Simulation summary

WB₄ (Immm, orthorhombic) (ε_biax = -0.75% in the (001) plane) was studied in PBEsol, where its longest B bond length in the first coordination shell equals 1.929 Å and its ε⊥ (normal to the (001) plane) equals 0.165 %.

B27 FeB was studied in PBEsol, where its longest B bond length in the first coordination shell equals 1.791 Å.

AlBN₂ (Pmm2, orthorhombic) (at a pressure of 1.5 GPa) was studied in r²SCAN+D3(BJ), where its longest B bond length in the first coordination shell equals 1.546 Å and its relative change in volume ΔV/V0 equals -4.229 %.

orthorhombic Ni₄B₃ (ε_biax = -0.8% in the (010) plane) was studied in PBEsol, where its longest B bond length in the first coordination shell equals 2.348 Å and its ε⊥ (normal to the (010) plane) equals 0.952 %.

MoCo₂B₄ (Immm, orthorhombic) was studied in PBE, where its longest B bond length in the first coordination shell equals 2.061 Å.

Within r²SCAN+D3(BJ), AlB₇N₈ (Cm, monoclinic) (at a pressure of 4 GPa) is found to have a longest B bond length in the first coordination shell of 1.528 Å and a relative change in volume ΔV/V0 of -10.57 %.

Ni₃B (Pnma, orthorhombic) (uniaxial strain ∥ [010]: +1.2%) was studied in r²SCAN, where its longest B bond length in the first coordination shell equals 2.303 Å and its mean transverse normal strain equals -0.406 %.

CoNi₂B₃ (C2/m, monoclinic) (at a pressure of 3 GPa) was studied in r²SCAN, where its longest B bond length in the first coordination shell equals 1.807 Å and its relative change in volume ΔV/V0 equals -1.011 %.